Mo₅As₄ (I4/m) was studied in r2SCAN, where its ΔH_f equals -0.32 eV per atom.